Simulation summary

compound  system  functional  remark  result
clean W(110)  reaction RuCpEt(CO)2 → C9H9O2Ru* + H* (by C-H scission; RuCpEt(CO)2 = dicarbonyl(cyclopentadienyl)(ethyl)ruthenium), supercell area 1.13 nm², p_gas = 10 Pa  transition-state theory on rev-vdW-DF2//r²SCAN+rVV10  this method missed its lab check on sticking probabilities  Ea(from adsorbed state, 250 °C) in the Arrhenius rate law 0.10 eV; log10(k/s⁻¹) from the adsorbed state at 250 °C 12.2; log10(k_−1/s⁻¹) for the reverse step at 250 °C 4.9; log10 of the reactive uptake coefficient at 250 °C 0.0
amorphous SiO2 film surface with an areal OH density of 4.1/nm²  reaction O-H* + Ru(acac)2(CO)2 → O-Ru(acac)(CO)2* + Hacac (Ru(acac)2(CO)2 = bis(acetylacetonato)dicarbonylruthenium) at a full inhibitor layer of acetic acid (bound by AcOH + OH* → C2H3O2* + H2O; 3.4 per nm²), less one molecule per cell,, supercell area 1.45 nm², p_gas = 10 Pa  transition-state theory on ωB97M-V//r²SCAN+rVV10  not checked against measurements; one patch of a glass that a learned potential made; the slab has a lower form; with estimated vibrations  Ea(from adsorbed state, 250 °C) in the Arrhenius rate law 1.26 eV; log10(k/s⁻¹) from the adsorbed state at 250 °C -0.8; log10(k_−1/s⁻¹) for the reverse step at 250 °C 5.9; Arrhenius desorption energy E_des of the gaseous product, T = 250 °C 1.14 eV; log10 k in s⁻¹ for the product desorption step at 250 °C 7.9; log10 of the reactive uptake coefficient at 250 °C -10.4
amorphous Al2O3 film surface with an areal OH density of 7.2/nm²  reaction [C6H6N]* + WCl5 → Cl* + [C6H6N]WCl4 at a full inhibitor layer of aniline (bound by aniline + OH* → C6H6N* + H2O; 4.5 per nm²), less one molecule per cell,, supercell area 1.11 nm², p_gas = 10 Pa  transition-state theory on rev-vdW-DF2//r²SCAN+rVV10  not checked against measurements; one patch of a glass that a learned potential made; the slab has a lower form; with estimated vibrations  Ea(from adsorbed state, 400 °C) in the Arrhenius rate law 0.60 eV; log10(k/s⁻¹) from the adsorbed state at 400 °C 6.4; log10 of the reactive uptake coefficient at 400 °C -7.2
TiN(111), with a full layer of O in the places of the next N, and H on one O in three, carrying the product of Mo(CO)6 → Mo(CO)5* + CO  reaction Mo(CO)5* + H2 → Mo(CO)5(H2) (which leaves the surface), supercell area 0.93 nm², p_gas = 10 Pa  transition-state theory on r²SCAN+rVV10  not checked against measurements; the precursor's own reaction is doubtful  Ea(from adsorbed state, 250 °C) in the Arrhenius rate law 0.89 eV; log10 of the pre-exponential factor for the reaction from the adsorbed state in s⁻¹ at 250 °C 12.2; log10(k/s⁻¹) from the adsorbed state at 250 °C 3.6; log10(k_−1/s⁻¹) for the reverse step at 250 °C 7.8; log10 of the reactive uptake coefficient at 250 °C -9.5
bare Cu(111)  reaction Hf(NMe2)4 → C8H23HfN4* + H* (by C-H scission; Hf(NMe2)4 = tetrakis(dimethylamido)hafnium) at a full inhibitor layer of methanesulfonic acid (bound by MeSO3H → CH3SO3* + ½ H2; 5.4 per nm²), 1.48 nm² cell, gas at 10 Pa  transition-state theory on rev-vdW-DF2//r²SCAN+rVV10  not checked against measurements; an inhibitor lifts off the surface, over an unknown barrier; an unconfirmed saddle; includes a rearrangement of the surface; the inhibitors move aside, over an unknown barrier; the reference layer relaxed to a lower form; with estimated vibrations  Ea(from adsorbed state, 250 °C) in the Arrhenius rate law 0.90 eV; log10(k/s⁻¹) from the adsorbed state at 250 °C 1.3; log10(k_−1/s⁻¹) for the reverse step at 250 °C -3.4; log10 of the reactive uptake coefficient at 250 °C -13.7
amorphous Si3N4 film surface with NH2 and NH site densities of 4.3 and 4.3 nm⁻², respectively  reaction N-H* + Mo(NMe2)4 → N-Mo(NMe2)3* + HNMe2 (Mo(NMe2)4 = tetrakis(dimethylamido)molybdenum) at a full inhibitor layer of acetic acid (bound by AcOH + NH2* → C2H3O2* + NH3; 4.3 per nm²), supercell area 1.16 nm², p_gas = 10 Pa  transition-state theory on r²SCAN+rVV10  not checked against measurements; its edge-sharing tetrahedra may be unusually reactive; one patch of a glass that a learned potential made; the slab has a lower form; with estimated vibrations  Ea(from adsorbed state, 250 °C) in the Arrhenius rate law 1.77 eV; log10 of the pre-exponential factor for the reaction from the adsorbed state in s⁻¹ at 250 °C 12.0; log10(k/s⁻¹) from the adsorbed state at 250 °C -5.1; log10 of the reactive uptake coefficient at 250 °C -18.1
Ru(0001), with a full layer of H in fcc hollows  reaction HfCl4 → HfCl3* + Cl*, 1.01 nm² cell, gas at 10 Pa  transition-state theory on rev-vdW-DF2//r²SCAN+rVV10  this method missed its lab check on sticking probabilities; another reaction may be faster  Ea(from adsorbed state, 250 °C) in the Arrhenius rate law 1.06 eV; log10(k/s⁻¹) from the adsorbed state at 250 °C 1.6; log10(k_−1/s⁻¹) for the reverse step at 250 °C 6.2; log10 of the forward rate per site in s⁻¹ at 250 °C, ignoring the reverse reaction -7.6
hydroxylated m-ZrO2(-111) with 4.5 bridging OH/nm²  reaction C4H10O3P* + H2 → BuPO3H2 + H* at a full inhibitor layer of butylphosphonic acid (bound by BuPO3H2 + OH* → PC4H10O3* + H2O; 4.5 per nm²), supercell area 1.33 nm², p_gas = 10 Pa  transition-state theory on optB88-vdW//r²SCAN+rVV10  r2SCAN+rVV10 missed its lab check on layers' densities and losses; an unconfirmed saddle; the reference surface relaxed to a lower form; the saddle may be that of another motion; with estimated vibrations  Ea(from adsorbed state, 250 °C) in the Arrhenius rate law 2.77 eV; log10(k/s⁻¹) from the adsorbed state at 250 °C -16.0; log10 of the reactive uptake coefficient at 250 °C -29.2
amorphous MoO3 with 4.1 OH per nm² (a model of molybdenum's native oxide)  reaction O-H* + MoO2Cl2 → O-MoO2Cl* + HCl at a full inhibitor layer of (dimethylamino)trimethylsilane (bound by SiMe3(NMe2) + H* → SiC3H9* + C2H7N; 2.7 per nm²), 1.46 nm² cell, gas at 10 Pa  transition-state theory on HSE06-D3(BJ)//r²SCAN+rVV10  not checked against measurements; a surface atom is drawn up, over an unknown barrier; from a constrained structure, not a true saddle; one patch of a glass that a learned potential made; the products lie above the transition state; with estimated vibrations  Ea(from adsorbed state, 400 °C) in the Arrhenius rate law 0.32 eV; log10(k/s⁻¹) from the adsorbed state at 400 °C 10.8; log10 of the reactive uptake coefficient at 400 °C -4.1
amorphous HfO2 film surface with an areal OH density of 6.7/nm²  reaction Ru(chd)(CO)3 → Ru(chd)(CO)2* + CO (Ru(chd)(CO)3 = tricarbonyl(1,3-cyclohexadiene)ruthenium), supercell area 1.19 nm², p_gas = 10 Pa  transition-state theory on HSE06-D3(BJ)//r²SCAN+rVV10  r2SCAN+rVV10 missed its lab check on sticking probabilities; one patch of a glass that a learned potential made  Ea(from adsorbed state, 250 °C) in the Arrhenius rate law 1.62 eV; log10(k/s⁻¹) from the adsorbed state at 250 °C -2.8; log10(k_−1/s⁻¹) for the reverse step at 250 °C 10.0; log10 of the reactive uptake coefficient at 250 °C -9.7
amorphous TiO2 film surface with an areal OH density of 4.1/nm²  reaction O-H* + HfCl4 → O-HfCl3* + HCl at a full inhibitor layer of butanethiol (bound by BuSH + OH* → C4H9S* + H2O; 2.7 per nm²), supercell area 1.46 nm², p_gas = 10 Pa  transition-state theory on rev-vdW-DF2//r²SCAN+rVV10  not checked against measurements; an unconfirmed saddle; one patch of a glass that a learned potential made; with estimated vibrations  Ea(from adsorbed state, 250 °C) in the Arrhenius rate law 0.87 eV; log10(k/s⁻¹) from the adsorbed state at 250 °C 4.7; log10(k_−1/s⁻¹) for the reverse step at 250 °C 12.0; log10 of the reactive uptake coefficient at 250 °C 0.0
clean Mo(110)  reaction [C6H5N]H* + Mo(NtBu)2(NMe2)2 → [C6H5N]Mo(NtBu)2(NMe2)* + HNMe2 (Mo(NtBu)2(NMe2)2 = bis(tert-butylimido)bis(dimethylamido)molybdenum) at a full inhibitor layer of aniline (bound by aniline → C6H6N* + ½ H2; 2.6 per nm²), supercell area 1.54 nm², p_gas = 10 Pa  transition-state theory on rev-vdW-DF2//r²SCAN+rVV10  not checked against measurements; from a constrained structure, not a true saddle; with estimated vibrations  Ea(from adsorbed state, 250 °C) in the Arrhenius rate law 1.53 eV; log10(k/s⁻¹) from the adsorbed state at 250 °C -5.2; log10(k_−1/s⁻¹) for the reverse step at 250 °C 8.8; log10 of the reactive uptake coefficient at 250 °C -18.7
amorphous Si2N2O with surface coverages of 1.7 nm⁻² for NH2, 3.4 nm⁻² for OH and 3.4 nm⁻² for NH  reaction Ge2H6 → Ge2H5* + H* (with the H going to the surface's N or O, opening one of the surface's Si-N bonds), supercell area 1.18 nm², p_gas = 10 Pa  transition-state theory on r²SCAN+rVV10  this method missed its lab check on sticking probabilities; an unconfirmed saddle; its edge-sharing tetrahedra may be unusually reactive; one patch of a glass that a learned potential made; the saddle may be that of another motion; the slab has a lower form; with estimated vibrations  Ea(from adsorbed state, 250 °C) in the Arrhenius rate law 1.61 eV; log10 of the pre-exponential factor for the reaction from the adsorbed state in s⁻¹ at 250 °C 11.2; log10(k/s⁻¹) from the adsorbed state at 250 °C -4.4; log10(k_−1/s⁻¹) for the reverse step at 250 °C 1.7; log10 of the forward rate per site in s⁻¹ at 250 °C, ignoring the reverse reaction -12.5
amorphous Ta2O5 film surface with an areal OH density of 4.7/nm²  reaction O-H* + Ru(EtCp)2 → O-Ru(EtCp)* + EtCpH (Ru(EtCp)2 = bis(ethylcyclopentadienyl)ruthenium) at a full inhibitor layer of ethanol (bound by EtOH + OH* → C2H5O* + H2O; 4.7 per nm²), less one molecule per cell,, supercell area 1.27 nm², p_gas = 10 Pa  transition-state theory on rev-vdW-DF2//r²SCAN+rVV10  not checked against measurements; from a constrained structure, not a true saddle; one patch of a glass that a learned potential made; the slab has a lower form; with estimated vibrations  Ea(from adsorbed state, 250 °C) in the Arrhenius rate law 1.71 eV; log10(k/s⁻¹) from the adsorbed state at 250 °C -4.5; log10(k_−1/s⁻¹) for the reverse step at 250 °C 10.3; log10 of the reactive uptake coefficient at 250 °C -17.0